## Im-3m Mo(110) on P6₃/mmc MoS₂(0001)
r2SCAN+rVV10 with HSE06 band edges results
remark: this method failed a lab check: a barrier's change between two metals on one substrate
Schottky barrier height for electrons: 0.65 eV
Schottky barrier height for holes: 0.79 eV

## junction between In₀.₇₅Ga₀.₂₅P and GaAs₀.₈₇₅P₀.₁₂₅ on a (001) GaAs substrate
HSE06 + spin-orbit coupling results
Ec(GaAs₀.₈₇₅P₀.₁₂₅) - Ec(In₀.₇₅Ga₀.₂₅P): 0.119 eV
Ev(In₀.₇₅Ga₀.₂₅P) - Ev(GaAs₀.₈₇₅P₀.₁₂₅): -0.333 eV
calculated band gap of In₀.₇₅Ga₀.₂₅P: 1.615 eV
calculated band gap of GaAs₀.₈₇₅P₀.₁₂₅: 1.401 eV

## GeO₂(100) (rutile type) with an Ir(111) overlayer
r2SCAN+rVV10 with HSE06 band edges results
Schottky barrier height for electrons: 0.55 eV

## Ca/AlGaSb₂(001)
r2SCAN with HSE06 band edges results
remark: this method failed a lab check: a barrier's change between two contacts on one III–V crystal; this method failed a lab check: a barrier's change between two nitrides or other such compounds on Si or Ge
Schottky barrier height for electrons: 0.07 eV
Schottky barrier height for holes: 0.78 eV

## junction between Ge and Si₀.₃₄₃₇₅Ge₀.₆₅₆₂₅ on a (001) Si₀.₁₅₆₂₅Ge₀.₈₄₃₇₅ substrate
HSE06 + spin-orbit coupling results
Ec(Si₀.₃₄₃₇₅Ge₀.₆₅₆₂₅) - Ec(Ge): -0.155 eV
Ev(Ge) - Ev(Si₀.₃₄₃₇₅Ge₀.₆₅₆₂₅): 0.274 eV
calculated band gap of Ge: 0.710 eV
calculated band gap of Si₀.₃₄₃₇₅Ge₀.₆₅₆₂₅: 0.828 eV

## P4/mmm NbIr(110)/Fm-3m Ac(100)
r2SCAN+rVV10 results
ideal work of separation: 2.87 J m⁻²
shortest interfacial contact distance: 2.83 Å
work function of NbIr minus that of Ac: 2.04 eV

## junction between KTaO₃ and Ba₀.₅Sr₀.₅Hf₀.₅Sn₀.₅O₃ on a (001) SrHfO₃ substrate
a dielectric-dependent hybrid + spin-orbit coupling results
Ev(KTaO₃) - Ev(Ba₀.₅Sr₀.₅Hf₀.₅Sn₀.₅O₃): 0.539 eV
calculated band gap of KTaO₃: 3.568 eV
calculated band gap of Ba₀.₅Sr₀.₅Hf₀.₅Sn₀.₅O₃: 6.703 eV

## Im-3m Cs(110) on Cmc21 Al4CO4(110)
r2SCAN+rVV10 with HSE06 band edges results
remark: this method failed a lab check: a barrier's change between two metals on one substrate
Schottky barrier height for electrons: 1.10 eV
Schottky barrier height for holes: 4.11 eV

## amorphous Al₂O₃ covered by crystalline TaTiC₂
DFT (r2SCAN) results
remark: a learned potential made the glass; this method failed its lab check
effective workfunction Φ_eff: 4.208 eV

## amorphous Al₂O₃ covered by Zr₃In
DFT (r2SCAN) results
remark: a learned potential made the glass
vacuum work function of the separated metal slab: 3.539 eV
work of separation with slabs frozen at the interface geometry: 1.934 J m⁻²

## R32 Ni3S2(01-12) on R3m RbIO3(11-20)
r2SCAN+rVV10 results
shortest interfacial contact distance: 1.75 Å
interface dipole: 0.81 eV

## junction between Ba₀.₅Sr₀.₅Zr₀.₅Sn₀.₅O₃ and Ba₀.₅Pb₀.₅Zr₀.₅Hf₀.₅O₃ on a (001) Ba₀.₅Pb₀.₅Zr₀.₅Hf₀.₅O₃ substrate
a dielectric-dependent hybrid + spin-orbit coupling results
remark: this method failed a lab check: barrier for electrons
Ec(Ba₀.₅Pb₀.₅Zr₀.₅Hf₀.₅O₃) - Ec(Ba₀.₅Sr₀.₅Zr₀.₅Sn₀.₅O₃): -1.148 eV